DFT results

r2SCAN run on MnMo4Nb5 (space group No. 123) (remark: With all its spins parallel, the crystal lies 18 meV per spin above this order in r2SCAN, which is far more than in the model. So its spins don't follow the model, and none of these values can be relied on) finished: mean spins by Hirshfeld partitioning (Mn) = 2.57 μB
r2SCAN with HSE06 band edges run on BaMgO2 (space group P4/nmm), interstitial H, in the growth that favours it most finished: defect formation energy E^f for a mid-gap Fermi level = 0.79 eV
r2SCAN with HSE06 band edges run on HfAg2F6 (space group No. 189), tantalum substituting for hafnium (Ta_Hf) (remark: further charges may be stable) finished: (0/+1) thermodynamic transition level below the conduction band edge = 0.85 eV
r2SCAN run on Au2CuMn (space group No. 123) finished: electric field gradient V_zz at Au = -5.42 ×10²¹ V/m², quadrupole asymmetry parameter for gold = 0.00, Au quadrupolar coupling magnitude = 71.7 MHz, highest Au NQR frequency = 35.9 MHz